DFT results

titanium (#194), brittle cleavage parallel to the (11-20) crystallographic plane, split where the atomic layer spacing is 1.47 Å by r2SCAN meta-GGA (remark: in r2SCAN the structure is unstable, or nearly so, even before it's strained; r2SCAN probably overstates the clean faces' magnetism) -> rigid separation energy (at a rigid opening of 1.9 Å) 2.970 J/m², rigid separation energy (at a rigid opening of 2.6 Å) 3.598 J/m², rigid separation energy (at a rigid opening of 3.6 Å) 4.003 J/m², rigid separation energy (rigidly separated, far apart) 4.194 J/m²
SrTiO3 (Pm-3m), cleavage on the (110) plane, cubic perovskite structure, a cut that shares one atomic plane's atoms between the two sides, with O outermost on both sides by r2SCAN meta-GGA (remark: in r2SCAN the structure is unstable, or nearly so, even before it's strained; this cut was chosen for its relaxed work, and a flat one may break fewer bonds) -> rigid separation energy (at a rigid opening of 0.15 Å) 0.143 J/m², rigid separation energy (at a rigid opening of 0.3 Å) 0.489 J/m², rigid separation energy (at a rigid opening of 0.45 Å) 0.933 J/m², rigid separation energy (at a rigid opening of 0.55 Å) 1.250 J/m², rigid separation energy (at a rigid opening of 0.6 Å) 1.410 J/m², rigid separation energy (at a rigid opening of 0.8 Å) 2.027 J/m²